First-principles data

polar Pca2₁ phase of ZrO₂ with 3.12 cat.% Sr and 3.12 cat.% W, fully relaxed, single Zr₃₀SrWO₆₄ SQS
functional: HSE06
remark: not checked against measurements
Hill bulk modulus: 170 GPa
Hill shear modulus: 97 GPa

orthorhombic Pca2_1 ZrO₂:Si with Si on 6.25% of cation sites and the dopants put into adjacent cation planes in turn, the planes normal to the polar phase's c axis, Zr₃₀Si₂O₆₄ supercell, zero stress
functional: HSE06
remark: not checked against measurements
Hill bulk modulus: 167 GPa
Hill shear modulus: 81 GPa